bare Ni(111), ordered monolayer of the carboxylic acid C12H24O3 (R-COOH → RCOO* + ½ H2, R = 11-hydroxyundecyl), 3.85 molecules per nm², 1 per cell / r²SCAN+rVV10 on rev-vdW-DF2 geometries (remark: not checked against measurements; uncertain by about 0.2 μB) / Δμ_spin of the ferromagnetic slab (coated − uncoated): 0.2 μB per molecule